With DFT (PBEsol), we obtain for the (11$\bar{2}$0) facet of rubidium lithium tin chloride RbLiSnCl$_{6}$ in P312 (13.0 Å film) a specific surface energy of 0.24 J/m².